At the SevenNet-0+D3(BJ) (machine-learned potential) level, BeCuGaS3 (Cm) shows a shear modulus (VRH average) of 35.11 GPa, an E_VRH of 91.85 GPa, a νH of 0.308, an aggregate compressional wave velocity VP of 5.672 km s⁻¹, a transverse sound velocity vt of the polycrystalline aggregate of 2.987 km s⁻¹ and an elastic Debye temperature θD of 388.5 K.
At the PET-OMat-S (machine-learned potential) level, GaIn2P2Sb (P3m1) shows a shear modulus (VRH average) of 23.85 GPa, an E_VRH of 61.65 GPa, an elastic stiffness c11 of 77.80 GPa, an elastic stiffness c12 of 32.35 GPa, an elastic stiffness c13 of 31.11 GPa and an elastic stiffness c33 of 103.4 GPa.